DFT results

compound & case & functional & result \\
\hline
bare wurtzite ZnO(10-10) & recoil ejection of O from the surface, kick along the outward normal to the O atom, which has 3 O-Zn bonds to the surface and is outermost, 1.34 nm² cell at 0 K, one trajectory after a recoil of 7.07 eV & r2SCAN molecular dynamics & surface-normal KE of O (t = 82.11 fs) 0.40 eV \\
adsorbate-free monoclinic HfO$_2$(-111) & recoil ejection of O from the surface, kick along the outward normal to the O atom, which has 2 O-Hf bonds to the surface and is outermost, 1.31 nm² cell at 0 K, one trajectory after a recoil of 10.97 eV & r2SCAN molecular dynamics & surface-normal KE of O (t = 56.59 fs) 1.34 eV; surface-normal KE of O (t = 69.07 fs) 1.16 eV \\
rearranged form of bare β-Ga2O3(010) & recoil ejection of O from the surface, kick along the outward normal to the O atom, which has 2 O-Ga bonds to the surface and is outermost, 1.37 nm² cell at 0 K, one trajectory after a recoil of 8.276 eV & r2SCAN molecular dynamics & surface-normal KE of O (t = 5.54 fs) 6.92 eV; surface-normal KE of O (t = 11.92 fs) 4.51 eV; surface-normal KE of O (t = 19.72 fs) 2.89 eV; surface-normal KE of O (t = 28.7 fs) 1.97 eV; surface-normal KE of O (t = 40.56 fs) 1.18 eV; surface-normal KE of O (t = 53.91 fs) 0.72 eV \\
α-quartz SiO2(0001) with 9.7 F per nm² & recoil ejection of O from the surface, kick along the outward normal to the O atom, which has 2 O-Si bonds to the surface and lies 1.87 Å below the highest atom, 1.44 nm² cell at 0 K, one trajectory after a recoil of 12.62 eV & r2SCAN molecular dynamics & surface-normal KE of O (t = 4.5 fs) 10.31 eV; surface-normal KE of O (t = 9.67 fs) 6.76 eV; surface-normal KE of O (t = 16.24 fs) 3.57 eV; surface-normal KE of O (t = 25.05 fs) 2.27 eV; surface-normal KE of O (t = 34.27 fs) 1.47 eV; surface-normal KE of O (t = 48.98 fs) 0.73 eV \\
fluorinated monoclinic ZrO2(001), with 7.5 bridging F per nm² & recoil ejection of O from the surface, kick along the outward normal to the O atom, which has 2 O-Zr bonds to the surface and lies 0.22 Å below the highest atom, 1.07 nm² cell at 0 K, one trajectory after a recoil of 10.43 eV & r2SCAN molecular dynamics & surface-normal KE of O (t = 4.94 fs) 8.61 eV; surface-normal KE of O (t = 10.75 fs) 5.32 eV; surface-normal KE of O (t = 16.94 fs) 3.45 eV; surface-normal KE of O (t = 25.94 fs) 2.32 eV; surface-normal KE of O (t = 36.87 fs) 1.53 eV; surface-normal KE of O (t = 49.99 fs) 1.07 eV \\
bare MgO(100) & recoil ejection of O from the surface, kick 25° from the outward normal at a random open azimuth to the O atom, which has 5 O-Mg bonds to the surface and is outermost, 1.41 nm² cell at 0 K, one trajectory after a recoil of 13.17 eV & r2SCAN molecular dynamics & surface-normal KE of O (t = 5.06 fs) 10.01 eV; surface-normal KE of O (t = 9.69 fs) 8.59 eV; surface-normal KE of O (t = 14.81 fs) 6.77 eV; surface-normal KE of O (t = 20.61 fs) 5.11 eV; surface-normal KE of O (t = 27.19 fs) 3.88 eV; surface-normal KE of O (t = 35.82 fs) 2.90 eV \\
initially bare TiN(100), then modified (N replaced by 2 O: 1.4 per nm²) & recoil ejection of O from the surface, kick along the outward normal to the O atom, which has 1 O-Ti bond to the surface and is outermost, 0.71 nm² cell at 0 K, one trajectory after a recoil of 8.362 eV & r2SCAN molecular dynamics & surface-normal KE of O (t = 5.7 fs) 5.74 eV; surface-normal KE of O (t = 13.02 fs) 3.35 eV; surface-normal KE of O (t = 20.68 fs) 2.27 eV; surface-normal KE of O (t = 32.07 fs) 1.44 eV; surface-normal KE of O (t = 46.01 fs) 1.05 eV; surface-normal KE of O (t = 59.14 fs) 0.87 eV \\